{"formula": "tantalum zirconium nitride (Ta2ZrN3)", "sg": "P-6", "xc": "DFT-PBE", "V/N [Å³/atom]": 12}